Task: estimate the RPBE result for RuAl (CsCl prototype) with Al-for-Ru substitution at the asymmetric (3 -4 0)/(2 -11 10) CSL boundary (Σ75, 52.2°) (antisites at 5.99 at./nm² in the lowest-energy distribution found) (remark: not checked against measurements; a lower structure may exist; may depend on the cell's size).
Answer: mean segregation energy E$_{seg}$ per antisite atom referenced to a substitutional site in bulk RuAl (negative = favorable) -0.66 eV